Q: What does GGA-PBE give for the (001) surface of HoBi (Fm-3m) (6.3 Å film)?
A: The work function is 4.22 eV.

Q: What does GGA-PBEsol give for a (001)-oriented orthorhombic PdSi surface (18.3 Å thin film)?
A: The surface energy is 1.80 J/m2.